r2SCAN (on a learned potential's structures, which DFT didn't relax again where its forces were small, with any size correction from that potential's own relaxations) predicts that magnesium orthogermanate [No. 227] (ion: Li, by: interstitial, directions: 1) has a lowest energy barrier for long-range migration of interstitial Li of 0.29 eV.

r²SCAN gives the (100) surface of AgAu2Sc2InO6 [C2/m] a surface energy of 0.80 J/m².

r²SCAN predicts that chalcopyrite BeGeN$_2$ has an atomic volume of 9.2 A^3/atom.

r²SCAN predicts that Nb4PtZn2 [Cmmm] has a net magnetization of 0.00 Bohr magnetons per atom.